DFT results

a-In–Ga–Zn–O with cation ratio In:Ga:Zn = 5:1:6, O atom (bonded to 2 In and 2 Zn; 3.22 Å from the defect) at an O vacancy with one H 2.6 Å away (charge -1; as H on metal; the missing O was bonded to 2 In and 2 Zn; the metals nearest to the vacant site are In at 1.6 Å, In at 1.9 Å, Zn at 2.6 Å, Zn at 2.7 Å and Zn at 2.9 Å) / r2SCAN (remark: not checked against measurements; a learned potential made the glass; it may ionize in a larger cell; metals trap two of the electrons, and in HSE06 such forms are almost never as stable as charge +1; without the cell's charged background, about 0.2 eV higher per unit of positive charge; with the core hole its sign may differ) / initial-state ΔBE(O 1s) vs. the O mean in the defect-free film -0.02 eV / initial-state chemical shift of the O 1s XPS binding energy from the same atom's defect-free value 0.03 eV
a-InGaO (In:Ga = 2:1), O atom (bonded to 2 In and 1 Ga; 3.83 Å from the defect) at an O vacancy holding one H (charge -1; as H on metal; the missing O was bonded to 1 In and 2 Ga; nearest metals Ga at 1.8 Å, Ga at 2.0 Å, In at 2.4 Å, Ga at 2.8 Å and In at 3.1 Å) / r2SCAN (remark: not checked against measurements; a learned potential made the glass; it may ionize in a larger cell; metals trap two of the electrons, and in HSE06 such forms are almost never as stable as charge +1; without the cell's charged background, about 0.2 eV higher per unit of positive charge; with the core hole its sign may differ) / initial-state ΔBE(O 1s) vs. the O mean in the defect-free film 0.26 eV / initial-state chemical shift of the O 1s XPS binding energy from the same atom's defect-free value -0.06 eV